[r²SCAN+U] calcium zinc manganese fluoride CaZnMnF6 (P-31c): electron band mass = 0.54 mₑ
[r²SCAN+rVV10] cubic potassium hexabromorhenate: electron band mass = 1.40 mₑ
[r²SCAN+U] CrO(PO4) (Cc): electron band mass = 20.00 mₑ
[DFT-r2SCAN] Cs3AcSb2O8 (P-3m1): electron band mass = 0.49 mₑ
[r²SCAN+U+rVV10] thallium cobalt chloride Tl6CoCl8 (R-3m): electron band mass = 42.00 mₑ
[r²SCAN+U+rVV10] cesium lithium titanium chloride Cs2LiTiCl6 (Immm): electron band mass = 3.90 mₑ
[r²SCAN+rVV10] C13H18BrClO3 (P21): electron band mass = 21.00 mₑ
[DFT-r2SCAN] AgSiP (R3m): electron band mass = 0.19 mₑ
[r²SCAN+U+rVV10] manganese fluoride MnF5 (P2_1): electron band mass = 7.00 mₑ
[r²SCAN+rVV10] C18H9N5 (P-1): electron band mass = 13.00 mₑ
[DFT-r2SCAN] SrBiBS4 (P2_1/m): electron band mass = 0.61 mₑ
[r²SCAN+rVV10] C8H7Cl2N3S (P-1): electron band mass = 3.50 mₑ
[DFT-r2SCAN] NaSmP4O12 (P2_1/c): electron band mass = 0.61 mₑ
[DFT-r2SCAN] Li2AgAsO4 (I-42m): electron band mass = 0.41 mₑ
[r²SCAN+U] Na3VSiO4(BO3) (P2_1/m): electron band mass = 12.00 mₑ
[r²SCAN+rVV10] sodium calcium actinium sulfide NaCa2AcS4 (P2/m): electron band mass = 0.50 mₑ
[r²SCAN+U+rVV10] NiSbO2I (P2_1/m): electron band mass = 8.60 mₑ
[DFT-r2SCAN] calcium cerium plutonium nitride Ca3CePu2N6 (C2/m): electron band mass = 8.60 mₑ
[r²SCAN+rVV10] ordered Cs0.6Rb0.4I (C2/m): electron band mass = 0.35 mₑ
[r²SCAN+rVV10] Cs2LiTlBr6 (Fm-3m): electron band mass = 0.31 mₑ
[r²SCAN+rVV10] Bi4Po3S3 (R3m): electron band mass = 0.24 mₑ
[r²SCAN+rVV10] K3Bi2ScSe6 (C2/m): electron band mass = 0.51 mₑ
[DFT-r2SCAN] cesium titanium fluoride Cs2TiF7 (C2/c): electron band mass = 17.00 mₑ
[r²SCAN+U] lithium chromium fluoride Li5CrF8 (Cmmm): electron band mass = 11.00 mₑ
[DFT-r2SCAN] calcium titanium oxide Ca2Ti3O8 (P6_3mc): electron band mass = 2.60 mₑ
[r²SCAN+rVV10] Cs2TcBrCl5 (I4mm): electron band mass = 4.80 mₑ
[DFT-r2SCAN] KCrZrS4 (Pm): electron band mass = 0.89 mₑ
[r²SCAN+rVV10] Tl3SbS4 (P-1): electron band mass = 0.40 mₑ
[DFT-r2SCAN] high quartz (silica): electron band mass = 0.53 mₑ; vs experimental value: SiO2 (amorphous): electron mass = 0.5 m_e (film, tunnelling effective mass, thermally grown thin oxide, Fowler-Nordheim tunnelling)
[DFT-r2SCAN] Sr2Pd(OH)8 (P2_1/c): electron band mass = 3.20 mₑ
[DFT-r2SCAN] CdBe2Se3 (Fdd2): electron band mass = 0.24 mₑ
[DFT-r2SCAN] barium lanthanum tungsten oxide BaLa2WO7 (P2_1/c): electron band mass = 3.20 mₑ